Relaxed structures from a DFT study of these cases:
- P on C's site with added H near the interface of SiO2 on 4H-SiC(11-20)
- P on C's site near the interface of SiO2 on 4H-SiC(11-20)

They can include metastable forms and reference structures, such as a clean host or a free molecule. Learned potentials proposed many of the starting structures, and made any amorphous part.

A periodic cell (C79H4O57PSi106, net moment 1 μB), relaxed in HSE06:
247
Lattice="10.6618 0 0 0 10.0772 0 0.455 0.5969 26.1351" pbc="T T T"
C 8.109 2.12 0.536
Si 2.812 0.159 0.622
C 2.836 2.081 0.587
C 4.563 7.083 0.649
C 6.425 9.528 0.633
Si 8.127 0.219 0.731
Si 4.582 5.192 0.716
C 10.066 7.227 0.749
Si 6.356 7.628 0.669
Si 1.034 2.642 0.774
Si 6.339 2.736 0.775
C 0.949 4.538 0.782
C 6.348 4.606 0.826
Si 9.936 5.359 0.791
C 1.091 9.519 0.75
Si 1.19 7.676 0.892
Si 9.034 2.736 2.138
Si 0.142 0.179 2.222
Si 5.464 0.155 2.169
Si 3.711 2.674 2.181
C 3.701 4.558 2.237
C 7.289 7.116 2.223
Si 3.736 7.719 2.24
Si 9.064 7.779 2.236
C 3.69 9.623 2.189
C 9.033 9.666 2.235
C 5.474 2.043 2.26
C 0.133 2.063 2.265
C 9.043 4.627 2.271
Si 1.929 5.169 2.286
Si 7.266 5.233 2.311
C 2.003 7.038 2.37
Si 2.819 0.176 3.736
C 2.811 2.068 3.733
C 8.151 2.097 3.718
C 6.377 9.625 3.724
Si 8.147 0.204 3.757
Si 1.031 2.689 3.79
Si 6.369 2.691 3.778
C 1.036 4.57 3.815
C 6.369 4.58 3.812
Si 4.598 5.208 3.773
Si 9.931 5.222 3.802
C 4.634 7.107 3.762
C 9.938 7.122 3.779
Si 1.057 7.728 3.817
Si 6.4 7.741 3.76
C 1.048 9.618 3.756
Si 0.156 0.178 5.297
Si 5.487 0.178 5.274
C 0.149 2.068 5.32
C 5.484 2.07 5.309
Si 3.707 2.694 5.279
Si 9.039 2.703 5.284
C 3.711 4.584 5.308
C 9.042 4.59 5.325
Si 1.938 5.213 5.33
Si 7.267 5.218 5.328
C 1.947 7.109 5.338
C 7.279 7.113 5.301
Si 3.723 7.734 5.289
Si 9.049 7.744 5.306
C 3.713 9.623 5.272
C 9.038 9.635 5.291
Si 2.826 0.181 6.808
Si 8.155 0.185 6.825
C 2.821 2.075 6.818
C 8.151 2.078 6.827
Si 6.376 2.699 6.843
Si 4.607 5.218 6.84
Si 9.937 5.221 6.85
C 4.614 7.111 6.817
C 9.941 7.117 6.838
Si 6.386 7.74 6.829
C 1.049 9.628 6.833
C 6.381 9.627 6.815
Si 1.044 2.698 6.851
C 1.05 4.587 6.862
C 6.38 4.587 6.858
Si 1.055 7.74 6.855
Si 3.725 7.739 8.339
C 3.72 9.627 8.335
C 0.155 2.078 8.393
C 5.49 2.078 8.381
Si 3.713 2.705 8.353
Si 9.043 2.702 8.37
C 3.722 4.591 8.379
C 9.049 4.59 8.379
Si 1.945 5.22 8.391
Si 7.275 5.222 8.384
C 1.951 7.116 8.385
C 7.276 7.116 8.366
Si 9.049 7.742 8.364
C 9.047 9.631 8.358
Si 0.158 10.263 8.371
Si 5.495 10.26 8.354
C 2.817 2.082 9.871
C 8.158 2.079 9.911
Si 1.046 2.705 9.934
Si 6.382 2.701 9.923
C 1.059 4.591 9.928
C 6.392 4.594 9.926
Si 4.616 5.216 9.919
Si 9.947 5.221 9.905
C 4.621 7.112 9.868
C 9.949 7.114 9.885
Si 1.045 7.744 9.907
Si 6.4 7.744 9.902
C 1.054 9.636 9.902
C 6.391 9.63 9.889
Si 2.821 10.279 9.851
Si 8.17 10.261 9.896
Si 3.644 7.805 11.292
Si 3.703 2.674 11.41
Si 9.054 2.706 11.445
C 3.724 4.556 11.446
C 9.07 4.592 11.441
C 1.925 7.117 11.441
C 7.334 7.119 11.423
Si 9.109 7.745 11.428
C 9.078 9.632 11.416
C 3.711 9.661 11.359
Si 5.5 10.265 11.419
C 5.489 2.078 11.464
C 10.822 2.088 11.5
Si 1.959 5.219 11.464
Si 7.291 5.221 11.457
Si 10.845 10.264 11.458
C 2.78 2.033 12.891
C 6.438 9.684 12.932
Si 2.825 10.236 12.926
Si 8.195 10.258 12.948
C 8.156 2.066 12.978
Si 6.394 2.686 13.018
C 1.12 4.625 13.034
C 6.423 4.569 13.011
Si 4.602 5.005 13.044
Si 9.99 5.235 12.956
C 9.999 7.116 12.967
Si 6.579 7.828 12.967
C 1.064 9.619 12.998
Si 1.066 2.726 13.057
Si 1.121 7.744 13.05
P 4.53 7.187 13.156
C 3.876 9.617 14.285
Si 3.608 2.518 14.445
Si 9.038 2.731 14.437
C 9.071 9.558 14.434
C 5.423 2.054 14.544
C 9.075 4.611 14.469
Si 7.322 5.303 14.496
C 7.356 7.167 14.516
Si 9.1 7.702 14.494
Si 5.558 10.247 14.508
Si 10.786 10.205 14.524
C 10.783 2.03 14.602
C 3.73 4.414 14.615
Si 2.027 5.311 14.599
C 1.982 7.192 14.66
Si 3.588 8.086 15.209
H 8.567 9.935 15.331
H 2.933 1.941 15.625
O 5.543 2.677 15.85
O 0.995 4.965 15.809
O 6.439 5.017 15.84
O 9.807 6.918 15.799
O 6.3 9.497 15.772
Si 10.067 5.29 15.903
O 4.886 7.311 15.904
O 0.604 9.473 15.902
O 8.504 2.332 15.953
O 0.38 2.407 15.998
Si 5.016 4.249 15.993
Si 6.41 7.86 15.988
Si 1.401 8.094 16.25
O 2.894 8.632 16.603
Si 9.728 2.793 16.942
O 9.63 4.415 17.204
O 4.35 4.553 17.416
O 7.114 7.542 17.415
O 0.977 7.301 17.605
O 9.723 2.076 18.356
Si 7.085 8.128 18.935
Si 4.434 4.292 19
O 5.623 8.816 19.049
Si 1.404 7.715 19.112
O 8.407 9.06 19.091
O 3.953 2.804 19.32
O 2.988 8.002 19.254
O 5.973 4.436 19.446
O 0.445 8.973 19.457
O 3.659 10.404 19.565
O 3.508 5.327 19.798
Si 4.193 8.924 19.791
Si 9.282 2.194 19.906
O 7.732 2.585 20.02
O 1.163 6.482 20.138
Si 9.665 9.315 20.092
Si 3.263 1.698 20.243
O 7.22 7.096 20.162
O 1.673 1.948 20.286
O 9.569 0.765 20.559
Si 6.812 3.744 20.64
O 10.161 3.247 20.75
Si 2.357 5.673 20.88
Si 0.961 2.932 21.349
O 7.697 4.876 21.352
O 9.6 8.47 21.448
O 4.434 8.602 21.36
O 1.753 4.323 21.494
Si 7.16 6.368 21.602
O 5.806 3.192 21.749
O 3.716 1.72 21.792
O 5.635 6.391 22.144
O 3.011 6.516 22.096
Si 4.362 7.357 22.383
Si 4.977 2.18 22.666
O 0.975 2.248 22.826
O 8.078 6.984 22.78
Si 8.929 8.348 22.891
O 5.875 0.91 23.031
O 7.927 9.552 23.233
O 4.399 7.912 23.897
Si 7.161 0.675 23.973
O 8.061 2.025 23.957
O 4.514 2.904 24.021
O 10.113 8.275 23.996
O 10.04 3.757 24.073
Si 0.851 3.109 24.186
O 2.213 4.001 24.363
O 7.602 4.559 24.461
Si 8.644 3.298 24.768
Si 3.639 3.664 25.124
Si 3.967 8.356 25.375
Si 10.309 8.985 25.425
O 6.469 10.508 25.439
O 4.325 5.088 25.537
Si 7.786 5.795 25.521
O 7.467 7.416 25.485
O 0.978 9.953 25.544
O 3.874 9.991 25.484
O 9.162 10.121 25.552
O 0.76 2.446 25.663
H 6.017 2.909 25.743
O 9.393 5.651 25.693
O 2.484 7.746 25.71
H 1.927 5.53 26.044

A periodic cell (C79H4O57PSi106, charge -1), relaxed in HSE06:
247
Lattice="10.6618 0 0 0 10.0772 0 0.455 0.5969 26.1351" pbc="T T T"
C 8.109 2.117 0.535
Si 2.813 0.155 0.622
C 2.836 2.077 0.585
C 4.562 7.08 0.647
C 6.425 9.526 0.635
Si 8.127 0.216 0.734
Si 4.582 5.189 0.716
C 10.065 7.224 0.748
Si 6.356 7.625 0.671
C 1.091 9.516 0.749
Si 1.034 2.639 0.773
Si 6.339 2.734 0.777
C 0.949 4.535 0.781
C 6.349 4.603 0.825
Si 9.936 5.356 0.792
Si 1.189 7.673 0.892
Si 9.034 2.733 2.141
Si 0.143 0.176 2.224
Si 5.465 0.151 2.173
Si 3.711 2.671 2.182
C 3.701 4.555 2.235
C 7.289 7.113 2.221
Si 3.737 7.716 2.241
Si 9.065 7.776 2.238
C 3.691 9.62 2.187
C 9.033 9.663 2.235
C 5.475 2.04 2.259
C 0.134 2.06 2.263
C 9.043 4.625 2.27
Si 1.929 5.165 2.288
Si 7.267 5.23 2.313
C 2.003 7.035 2.368
Si 2.82 0.173 3.739
C 2.812 2.065 3.731
C 8.151 2.094 3.717
C 6.378 9.622 3.723
Si 8.148 0.201 3.761
Si 1.031 2.685 3.793
Si 6.37 2.688 3.781
C 1.038 4.567 3.813
C 6.369 4.578 3.81
Si 4.599 5.205 3.775
Si 9.932 5.219 3.805
C 4.635 7.104 3.759
C 9.939 7.12 3.776
Si 1.058 7.725 3.819
Si 6.401 7.738 3.763
C 1.049 9.615 3.754
Si 0.158 0.175 5.302
Si 5.488 0.174 5.28
C 0.151 2.065 5.318
C 5.486 2.067 5.307
Si 3.708 2.691 5.283
Si 9.04 2.7 5.288
C 3.712 4.581 5.305
C 9.043 4.587 5.322
Si 1.939 5.21 5.333
Si 7.268 5.215 5.332
C 1.949 7.106 5.335
C 7.281 7.111 5.298
Si 3.725 7.731 5.292
Si 9.05 7.741 5.309
C 3.714 9.62 5.269
C 9.04 9.632 5.289
Si 2.829 0.177 6.814
Si 8.157 0.181 6.831
C 2.823 2.072 6.815
C 8.153 2.075 6.825
Si 6.377 2.695 6.848
Si 4.609 5.215 6.844
C 4.616 7.108 6.813
C 9.944 7.114 6.835
Si 6.388 7.737 6.833
C 1.051 9.625 6.831
C 6.383 9.625 6.813
Si 1.046 2.695 6.856
C 1.052 4.583 6.859
C 6.382 4.584 6.855
Si 9.94 5.218 6.854
Si 1.058 7.736 6.859
Si 3.729 7.737 8.345
C 3.722 9.625 8.331
C 0.157 2.075 8.39
C 5.493 2.074 8.379
Si 3.715 2.7 8.36
Si 9.046 2.699 8.376
C 3.725 4.588 8.374
C 9.052 4.587 8.376
Si 1.949 5.217 8.395
Si 7.277 5.219 8.389
C 1.954 7.113 8.381
C 7.278 7.113 8.362
Si 9.051 7.739 8.369
C 9.049 9.628 8.356
Si 0.162 10.259 8.378
Si 5.497 10.256 8.362
C 2.82 2.074 9.868
C 8.161 2.076 9.909
Si 1.052 2.7 9.94
Si 6.383 2.697 9.931
C 1.064 4.587 9.924
C 6.396 4.59 9.922
Si 4.619 5.215 9.922
Si 9.953 5.219 9.908
C 4.624 7.109 9.864
C 9.953 7.111 9.88
Si 1.051 7.741 9.913
Si 6.4 7.742 9.907
C 1.057 9.632 9.9
C 6.393 9.628 9.888
Si 2.827 10.27 9.867
Si 8.171 10.257 9.904
Si 3.656 7.802 11.31
Si 3.704 2.668 11.418
Si 9.06 2.701 11.448
C 3.728 4.545 11.432
C 9.076 4.589 11.435
C 1.93 7.113 11.436
C 7.337 7.119 11.418
Si 9.11 7.745 11.428
C 9.084 9.631 11.415
C 3.709 9.657 11.365
Si 5.495 10.257 11.434
C 5.493 2.074 11.463
C 10.827 2.087 11.498
Si 1.968 5.217 11.466
Si 7.297 5.222 11.458
Si 10.855 10.26 11.468
C 2.783 2.036 12.886
C 6.436 9.683 12.938
C 8.163 2.059 12.974
Si 6.4 2.685 13.022
C 1.126 4.625 13.03
C 6.44 4.563 13.002
Si 4.618 5.005 13.025
Si 9.999 5.234 12.952
C 10.002 7.113 12.958
Si 6.561 7.829 12.964
C 1.073 9.618 12.994
Si 2.858 10.229 12.991
Si 8.189 10.249 12.954
Si 1.082 2.724 13.059
Si 1.127 7.749 13.051
P 4.526 7.161 13.167
Si 9.046 2.724 14.432
C 9.084 9.557 14.432
C 3.809 9.736 14.395
C 5.435 2.069 14.535
Si 3.608 2.489 14.458
C 9.082 4.607 14.463
Si 7.326 5.308 14.489
C 7.361 7.17 14.507
Si 9.102 7.704 14.483
Si 10.806 10.194 14.526
Si 5.488 10.254 14.515
C 10.79 2.024 14.601
C 3.744 4.416 14.592
Si 2.052 5.324 14.59
C 1.981 7.203 14.654
Si 3.584 8.166 15.209
H 8.571 9.928 15.326
H 2.9 2.067 15.675
O 5.562 2.69 15.848
O 1.009 4.967 15.797
O 6.441 5.031 15.835
O 9.808 6.913 15.788
O 6.321 9.52 15.753
Si 10.082 5.289 15.888
O 4.886 7.357 15.898
O 0.606 9.456 15.911
O 8.51 2.335 15.952
O 0.387 2.406 15.999
Si 5.018 4.256 15.965
Si 6.408 7.89 15.965
Si 1.391 8.063 16.251
O 2.875 8.542 16.669
Si 9.736 2.799 16.931
O 9.646 4.419 17.199
O 4.355 4.559 17.401
O 7.115 7.564 17.403
O 0.923 7.284 17.617
O 9.728 2.088 18.355
Si 7.075 8.138 18.917
Si 4.427 4.293 18.977
Si 1.379 7.707 19.105
O 5.607 8.811 19.053
O 8.387 9.082 19.099
O 3.965 2.8 19.31
O 2.963 7.987 19.289
O 5.959 4.449 19.453
O 0.435 8.976 19.464
O 3.637 10.399 19.561
O 3.487 5.312 19.785
Si 4.173 8.919 19.785
Si 9.282 2.204 19.896
O 7.73 2.596 20.015
O 1.14 6.478 20.146
O 7.222 7.104 20.15
Si 9.655 9.327 20.087
Si 3.262 1.701 20.228
O 1.673 1.963 20.28
O 9.567 0.778 20.559
Si 6.807 3.752 20.633
O 10.156 3.255 20.754
Si 2.346 5.676 20.869
Si 0.958 2.94 21.345
O 7.693 4.884 21.346
O 9.59 8.487 21.449
O 4.425 8.614 21.361
O 1.747 4.331 21.506
Si 7.157 6.377 21.586
O 3.718 1.723 21.779
O 5.816 3.192 21.754
O 5.634 6.402 22.133
O 3.011 6.516 22.086
Si 4.357 7.362 22.373
Si 4.975 2.182 22.657
O 0.975 2.248 22.823
O 8.073 6.987 22.773
Si 8.922 8.351 22.888
O 5.868 0.91 23.034
O 7.918 9.55 23.241
O 4.394 7.908 23.893
Si 7.154 0.677 23.975
O 8.058 2.024 23.958
O 4.509 2.903 24.015
O 10.106 8.275 23.995
O 10.039 3.755 24.073
Si 0.852 3.108 24.183
O 2.212 4.001 24.363
O 7.603 4.558 24.461
Si 8.643 3.295 24.769
Si 3.639 3.661 25.123
Si 3.966 8.352 25.372
Si 10.307 8.982 25.425
O 6.466 10.511 25.442
O 4.327 5.084 25.535
Si 7.786 5.792 25.522
O 7.467 7.413 25.484
O 0.977 9.95 25.541
O 3.872 9.987 25.482
O 9.162 10.12 25.552
O 0.762 2.443 25.659
H 6.018 2.911 25.742
O 9.394 5.649 25.692
O 2.482 7.743 25.707
H 1.926 5.528 26.043

A periodic cell (C79H5O57PSi106, charge -2), relaxed in r2SCAN:
248
Lattice="10.6618 0 0 0 10.0772 0 0.455 0.5969 26.1351" pbc="T T T"
C 8.101 2.121 0.503
Si 2.814 0.164 0.604
C 2.827 2.086 0.566
C 4.561 7.087 0.636
C 6.423 9.53 0.622
Si 8.124 0.222 0.71
Si 4.576 5.196 0.695
C 10.062 7.231 0.724
Si 6.352 7.633 0.652
C 1.095 9.523 0.734
Si 1.023 2.643 0.756
Si 6.331 2.737 0.753
C 0.94 4.54 0.752
C 6.343 4.609 0.791
Si 9.928 5.362 0.762
Si 1.188 7.678 0.864
Si 9.027 2.739 2.121
Si 0.138 0.182 2.205
Si 5.458 0.158 2.159
C 5.468 2.047 2.236
C 0.126 2.066 2.243
Si 3.704 2.678 2.17
C 3.694 4.561 2.213
C 9.036 4.63 2.24
C 7.283 7.117 2.198
Si 3.731 7.722 2.231
Si 9.059 7.781 2.219
C 3.686 9.626 2.168
C 9.027 9.668 2.208
Si 1.921 5.172 2.267
Si 7.258 5.234 2.289
C 1.996 7.041 2.339
Si 2.813 0.177 3.728
Si 8.141 0.205 3.744
C 2.804 2.07 3.715
C 8.144 2.098 3.693
C 4.627 7.109 3.744
Si 6.393 7.742 3.749
C 1.042 9.619 3.729
C 6.371 9.626 3.704
Si 1.023 2.691 3.779
Si 6.362 2.692 3.767
C 1.03 4.572 3.79
C 6.362 4.582 3.787
Si 4.59 5.21 3.764
Si 9.923 5.223 3.786
C 9.93 7.124 3.751
Si 1.05 7.73 3.799
Si 0.15 0.176 5.284
Si 5.481 0.177 5.271
C 0.144 2.069 5.298
C 5.478 2.071 5.29
Si 3.699 2.694 5.278
Si 9.033 2.703 5.275
C 3.703 4.584 5.29
C 9.034 4.59 5.301
Si 1.929 5.217 5.321
Si 7.259 5.219 5.319
C 1.937 7.11 5.306
C 7.27 7.114 5.279
Si 3.713 7.735 5.285
Si 9.042 7.745 5.292
C 3.705 9.624 5.256
C 9.031 9.635 5.266
Si 2.817 0.178 6.814
Si 8.149 0.181 6.819
C 2.816 2.075 6.808
C 8.144 2.074 6.805
Si 1.038 2.701 6.848
Si 6.37 2.697 6.841
C 1.043 4.588 6.844
C 6.372 4.586 6.84
Si 4.597 5.22 6.84
Si 9.93 5.222 6.843
C 4.601 7.111 6.802
C 9.931 7.117 6.807
Si 1.048 7.739 6.843
Si 6.372 7.739 6.825
C 1.04 9.627 6.803
C 6.375 9.626 6.797
C 7.261 7.113 8.344
Si 3.701 7.735 8.345
Si 9.034 7.735 8.347
C 3.718 9.624 8.326
C 9.041 9.63 8.342
Si 0.162 0.194 8.356
C 0.149 2.084 8.373
C 5.488 2.074 8.37
Si 3.709 2.703 8.363
Si 9.038 2.7 8.363
C 3.715 4.59 8.369
C 9.04 4.579 8.358
Si 1.936 5.234 8.392
Si 7.269 5.22 8.383
C 1.928 7.123 8.353
Si 5.487 10.251 8.356
C 9.915 7.083 9.829
C 1.069 9.668 9.848
C 2.826 2.075 9.875
C 8.157 2.081 9.895
Si 1.047 2.695 9.942
Si 6.383 2.697 9.929
C 1.06 4.579 9.92
C 6.392 4.588 9.918
Si 4.612 5.213 9.926
Si 9.944 5.211 9.897
C 4.612 7.106 9.858
Si 6.387 7.738 9.902
Si 0.99 7.782 9.931
C 6.379 9.625 9.877
Si 2.825 10.271 9.868
Si 8.151 10.266 9.896
Si 3.667 7.783 11.329
Si 3.711 2.654 11.431
Si 9.069 2.691 11.446
C 3.733 4.526 11.441
C 9.075 4.577 11.436
C 1.976 7.062 11.351
C 7.322 7.123 11.406
Si 9.141 7.78 11.393
C 3.707 9.644 11.385
C 9.033 9.662 11.405
Si 5.499 10.245 11.44
Si 10.842 10.195 11.445
C 5.503 2.064 11.467
C 10.831 2.08 11.494
Si 1.975 5.202 11.471
Si 7.299 5.232 11.458
Si 0.747 7.97 12.388
C 2.801 2.013 12.912
C 8.169 2.051 12.983
Si 6.411 2.683 13.029
C 6.444 4.56 13.011
Si 4.621 5.011 13.032
Si 10.001 5.211 12.963
C 9.919 7.06 12.965
Si 6.549 7.808 12.966
C 1.092 9.661 13.034
C 6.431 9.667 12.955
Si 2.877 10.198 13.04
Si 8.182 10.241 12.957
Si 1.092 2.711 13.065
C 1.147 4.639 13.062
P 4.503 7.159 13.215
H 1.864 7.645 14.088
Si 9.044 2.701 14.446
C 9.097 9.538 14.438
C 5.451 2.049 14.545
Si 3.623 2.476 14.477
C 9.083 4.58 14.482
Si 7.333 5.296 14.502
C 7.366 7.159 14.524
Si 9.116 7.682 14.498
C 3.83 9.7 14.466
Si 5.512 10.237 14.534
C 10.79 1.999 14.613
C 3.767 4.388 14.613
Si 10.82 10.169 14.553
Si 2.088 5.295 14.668
C 2.165 7.134 15.006
H 8.588 9.908 15.335
Si 3.649 8.221 15.451
H 2.916 2.05 15.694
O 1.003 4.899 15.834
O 9.826 6.887 15.812
O 6.376 9.532 15.78
O 5.58 2.67 15.885
O 6.454 5.021 15.86
Si 10.081 5.258 15.906
O 8.5 2.303 15.97
O 0.388 2.36 16.044
Si 5.033 4.237 15.978
Si 6.482 7.901 15.999
O 0.606 9.431 15.955
O 4.946 7.403 16.083
Si 1.447 8.111 16.416
Si 9.727 2.764 16.95
O 2.897 8.71 16.872
O 9.633 4.387 17.226
O 4.358 4.562 17.414
O 7.233 7.576 17.424
O 0.935 7.304 17.746
O 9.712 2.041 18.378
Si 7.144 8.143 18.933
Si 4.441 4.294 18.984
O 5.658 8.792 19.058
O 8.441 9.115 19.129
Si 1.413 7.726 19.223
O 3.988 2.795 19.322
O 3.007 7.955 19.398
O 5.98 4.456 19.455
O 0.509 9.032 19.567
O 3.686 10.384 19.581
O 3.502 5.307 19.809
Si 4.234 8.907 19.812
Si 9.286 2.199 19.919
O 7.727 2.566 20.046
Si 9.696 9.354 20.135
Si 3.274 1.689 20.224
O 7.285 7.109 20.173
O 1.681 1.947 20.258
O 1.154 6.493 20.256
O 9.59 0.797 20.638
Si 6.813 3.744 20.639
O 10.175 3.274 20.738
Si 2.38 5.664 20.917
Si 0.972 2.924 21.333
O 7.73 4.858 21.345
O 4.513 8.607 21.389
O 1.785 4.301 21.524
O 9.596 8.46 21.458
Si 7.202 6.354 21.595
O 3.702 1.723 21.786
O 5.798 3.211 21.754
O 5.676 6.365 22.139
O 3.065 6.496 22.13
Si 4.416 7.347 22.39
Si 4.969 2.181 22.652
O 0.968 2.219 22.807
O 8.108 6.947 22.799
Si 8.928 8.332 22.897
O 5.868 0.903 22.997
O 7.907 9.526 23.222
Si 7.151 0.669 23.946
O 8.056 2.02 23.912
O 4.458 7.906 23.903
O 4.512 2.892 24.016
O 10.035 3.755 24.035
O 10.121 8.271 23.988
Si 0.845 3.098 24.16
O 2.209 3.993 24.329
O 7.595 4.559 24.421
Si 8.635 3.294 24.734
Si 3.631 3.664 25.109
Si 3.979 8.36 25.365
Si 10.309 8.992 25.412
O 6.455 10.515 25.41
O 4.317 5.096 25.506
Si 7.777 5.8 25.484
O 7.46 7.427 25.452
O 0.98 9.96 25.503
O 3.874 9.999 25.456
O 9.158 10.13 25.52
O 0.749 2.443 25.639
H 6.014 2.912 25.719
O 9.388 5.662 25.652
O 2.486 7.752 25.673
H 1.921 5.532 26.016

A periodic cell (C79H5O57PSi106, charge -1, net moment 1 μB), relaxed in r2SCAN:
248
Lattice="10.6618 0 0 0 10.0772 0 0.455 0.5969 26.1351" pbc="T T T"
C 8.104 2.121 0.505
Si 2.816 0.165 0.601
C 2.83 2.085 0.566
C 4.563 7.086 0.637
Si 6.354 7.633 0.649
C 6.425 9.53 0.623
Si 8.126 0.223 0.709
Si 4.578 5.195 0.692
C 10.065 7.23 0.727
C 1.099 9.522 0.736
Si 1.026 2.641 0.752
Si 6.334 2.737 0.75
C 0.943 4.539 0.752
C 6.346 4.608 0.791
Si 9.93 5.361 0.76
Si 1.19 7.677 0.863
Si 9.03 2.739 2.117
Si 0.14 0.182 2.204
Si 5.461 0.158 2.157
C 5.471 2.047 2.237
C 0.129 2.066 2.244
Si 3.707 2.677 2.165
C 3.697 4.561 2.213
C 9.039 4.63 2.241
C 7.286 7.117 2.2
Si 3.733 7.721 2.227
Si 9.062 7.78 2.216
C 3.688 9.625 2.17
C 9.029 9.668 2.211
Si 1.924 5.171 2.263
Si 7.261 5.234 2.285
C 1.999 7.04 2.341
Si 2.816 0.177 3.724
Si 8.144 0.205 3.741
C 2.807 2.069 3.716
C 8.147 2.098 3.696
C 4.629 7.108 3.745
Si 6.395 7.741 3.745
C 1.044 9.619 3.734
C 6.374 9.625 3.707
Si 1.026 2.69 3.775
Si 6.365 2.692 3.763
C 1.032 4.571 3.791
C 6.364 4.582 3.788
Si 4.593 5.209 3.758
Si 9.925 5.222 3.782
C 9.932 7.123 3.755
Si 1.052 7.729 3.794
Si 0.152 0.178 5.283
Si 5.483 0.177 5.267
C 0.146 2.069 5.301
C 5.481 2.07 5.292
Si 3.703 2.694 5.272
Si 9.035 2.703 5.271
C 3.706 4.583 5.291
C 9.037 4.589 5.303
Si 1.931 5.214 5.315
Si 7.261 5.218 5.315
C 1.941 7.109 5.307
C 7.272 7.114 5.282
Si 3.717 7.734 5.279
Si 9.042 7.744 5.289
C 3.708 9.623 5.258
C 9.033 9.635 5.271
Si 2.822 0.179 6.807
Si 8.151 0.182 6.817
C 2.819 2.074 6.808
C 8.148 2.076 6.81
Si 1.04 2.698 6.842
Si 6.371 2.697 6.837
C 1.045 4.585 6.844
C 6.375 4.585 6.842
Si 4.6 5.217 6.834
Si 9.931 5.219 6.838
C 4.605 7.11 6.803
C 9.933 7.116 6.814
Si 1.048 7.739 6.83
Si 6.377 7.738 6.82
C 1.043 9.627 6.811
C 6.376 9.626 6.802
C 1.938 7.116 8.343
Si 3.713 7.736 8.336
Si 9.037 7.738 8.347
C 3.716 9.624 8.329
C 9.042 9.629 8.346
C 0.153 2.08 8.378
C 5.489 2.074 8.372
Si 3.71 2.7 8.357
Si 9.04 2.7 8.363
C 3.717 4.588 8.368
C 9.044 4.584 8.363
Si 1.94 5.222 8.382
Si 7.269 5.218 8.379
C 7.264 7.113 8.35
Si 0.158 10.266 8.358
Si 5.49 10.255 8.354
C 2.822 2.073 9.874
C 8.158 2.078 9.901
Si 1.05 2.702 9.933
Si 6.38 2.696 9.927
C 1.06 4.586 9.919
C 6.391 4.587 9.919
Si 4.612 5.211 9.921
Si 9.944 5.213 9.898
C 4.608 7.106 9.858
C 9.929 7.1 9.854
Si 6.382 7.739 9.896
Si 1.022 7.757 9.872
C 1.057 9.648 9.875
C 6.383 9.626 9.883
Si 2.827 10.269 9.87
Si 8.158 10.262 9.894
C 1.952 7.084 11.348
Si 3.67 7.789 11.325
Si 3.707 2.657 11.429
Si 9.059 2.699 11.446
C 3.728 4.534 11.44
C 9.073 4.584 11.437
C 7.305 7.118 11.412
Si 9.082 7.757 11.394
C 3.707 9.647 11.385
C 9.059 9.644 11.411
Si 5.498 10.25 11.438
Si 10.841 10.261 11.445
C 5.498 2.068 11.467
C 10.829 2.1 11.496
Si 1.97 5.202 11.467
Si 7.29 5.222 11.459
Si 0.819 7.918 12.519
C 2.796 2.017 12.911
C 9.921 7.079 12.948
C 8.167 2.051 12.98
Si 6.406 2.682 13.03
C 6.441 4.559 13.012
Si 4.618 5.007 13.034
Si 9.998 5.212 12.961
Si 6.536 7.812 12.976
C 1.075 9.659 13.006
C 6.429 9.669 12.952
Si 2.879 10.204 13.032
Si 8.183 10.241 12.961
Si 1.094 2.723 13.073
C 1.145 4.65 13.061
P 4.492 7.155 13.214
H 1.915 7.671 14.09
Si 9.042 2.707 14.445
C 9.094 9.542 14.441
C 5.448 2.05 14.546
Si 3.621 2.478 14.481
C 9.082 4.59 14.477
Si 7.328 5.297 14.504
C 7.362 7.161 14.524
Si 9.107 7.689 14.504
C 3.823 9.694 14.456
Si 5.506 10.24 14.535
C 10.791 2.006 14.61
C 3.766 4.388 14.615
Si 10.811 10.178 14.552
Si 2.092 5.292 14.676
C 2.167 7.133 15.016
H 8.583 9.915 15.337
Si 3.652 8.228 15.464
H 2.911 2.044 15.693
O 1.003 4.9 15.834
O 9.833 6.89 15.796
O 6.369 9.532 15.775
O 5.577 2.668 15.883
O 6.452 5.02 15.859
Si 10.081 5.259 15.909
O 0.619 9.438 15.936
O 8.499 2.308 15.963
O 0.384 2.362 16.038
Si 5.032 4.236 15.989
Si 6.483 7.903 16.01
O 4.947 7.401 16.075
Si 1.447 8.121 16.428
O 2.9 8.721 16.871
Si 9.723 2.763 16.954
O 9.628 4.388 17.22
O 4.351 4.564 17.415
O 7.236 7.576 17.424
O 0.932 7.312 17.745
O 9.715 2.038 18.375
Si 7.138 8.141 18.942
Si 4.434 4.296 18.992
O 5.647 8.779 19.047
O 8.431 9.116 19.13
Si 1.402 7.728 19.233
O 3.978 2.797 19.318
O 2.995 7.964 19.392
O 5.973 4.459 19.453
O 0.494 9.032 19.562
O 3.692 10.387 19.578
O 3.491 5.313 19.804
Si 4.229 8.906 19.814
Si 9.283 2.2 19.92
O 7.724 2.573 20.025
Si 9.683 9.354 20.14
Si 3.271 1.688 20.226
O 7.282 7.105 20.176
O 1.677 1.941 20.258
O 1.145 6.491 20.256
O 9.579 0.798 20.638
Si 6.811 3.744 20.634
O 10.174 3.273 20.735
Si 2.373 5.663 20.92
Si 0.969 2.92 21.334
O 7.728 4.854 21.343
O 4.511 8.602 21.387
O 1.783 4.296 21.523
O 9.589 8.459 21.46
Si 7.199 6.348 21.599
O 5.799 3.202 21.746
O 3.698 1.723 21.787
O 5.672 6.359 22.139
O 3.059 6.497 22.13
Si 4.414 7.343 22.391
Si 4.969 2.177 22.65
O 0.965 2.215 22.807
O 8.106 6.942 22.804
Si 8.925 8.328 22.901
O 5.865 0.898 22.999
O 7.904 9.521 23.23
Si 7.148 0.667 23.947
O 8.055 2.017 23.914
O 4.459 7.903 23.903
O 4.518 2.895 24.014
O 10.036 3.753 24.037
O 10.121 8.267 23.99
Si 0.845 3.095 24.159
O 2.208 3.99 24.33
O 7.595 4.557 24.423
Si 8.635 3.292 24.73
Si 3.633 3.664 25.104
Si 3.98 8.359 25.363
Si 10.311 8.99 25.411
O 6.455 10.516 25.415
O 4.317 5.096 25.507
Si 7.779 5.799 25.481
O 7.463 7.426 25.454
O 0.983 9.957 25.507
O 3.877 9.997 25.457
O 9.162 10.129 25.523
O 0.749 2.441 25.641
H 6.014 2.908 25.72
O 9.39 5.661 25.653
O 2.489 7.749 25.676
H 1.923 5.53 26.016
